the reaction SiH2Cl2* → SiHCl2* + H* on Si-terminated NbSi2(10-12) precovered with 13.7 Si per nm², 1.53 nm² cell; RPBE//rev-vdW-DF2 (remark: the layer has a lower arrangement that the search missed; the surface itself rearranges; the reactant is unbound in this method, so this means little); reaction barrier measured from the adsorbed reactant 0.78 eV
Si transfer from adsorbed SiN(CH$_3$)$_2$ to the Co/Si-terminated CoSi$_2$(110) surface to give N(CH$_3$)$_2$* and Si*; RPBE//rev-vdW-DF2; reaction barrier measured from the adsorbed reactant 1.40 eV